DFT results

| Formula | Symmetry | Case | Functional | Remark | Result |
|---|---|---|---|---|---|
| amorphous SiO2 surface with an OH density of 4.1 nm⁻² | - | (cyclopentadienyl)tris(dimethylamido)hafnium adsorbed on a full inhibitor layer of acetic acid (bound by AcOH + OH* → C2H3O2* + H2O; 3.4 per nm²), less one molecule per cell,, lateral cell area 1.45 nm², under 10 Pa of gas | transition-state theory on HSE06-D3(BJ)//r2SCAN+rVV10 | not checked against measurements; one patch of a glass that a learned potential made; the slab has a lower form; with estimated vibrations | log10 of the equilibrium fractional coverage by the intact molecule, ignoring reactions (250 °C) -6.8 |
| amorphous In2O3 | - | In atom (bonded to 6 O; 2.88 Å from the defect) at interstitial H (charge +1; as a hydroxyl; nearest metals In at 2.9 Å, In at 2.9 Å, In at 2.9 Å, In at 3.1 Å and In at 3.1 Å) | LAK on r2SCAN geometries | such values missed their lab check, which had only other elements; a learned potential made the glass | quadrupole coupling C_Q of ¹¹⁵In -201 MHz |
| NiSi | Pnma | vacancy on the Si sublattice | RPBE | the same calculation in r2SCAN missed its lab check on diffusion in compounds | migration barrier (along a) 1.43 eV; activation energy of diffusion, formation plus migration (along a, stoichiometric crystal at 300 °C) 2.69 eV; migration barrier (along b) 0.89 eV; activation energy of diffusion, formation plus migration (along b, stoichiometric crystal at 300 °C) 2.16 eV; migration barrier (along c) 1.43 eV; activation energy of diffusion, formation plus migration (along c, stoichiometric crystal at 300 °C) 2.69 eV |
| TiSi2 | Fddd | free-standing 1.85 nm thick (010) film, a < b < c, 27 atomic layers thick, both surfaces Si-terminated, cut 0.72 Å above the next Ti plane, T = 300 K, transport along [100] | r2SCAN | not checked against measurements | ballistic conductance per width 13.4 G₀/nm; ballistic conductance per cross-sectional area 0.559 ×10¹⁵ S/m²; ratio to the bulk's ballistic conductance per area 0.836; ratio to the bulk's conductivity (at the same constant relaxation time) 0.598 |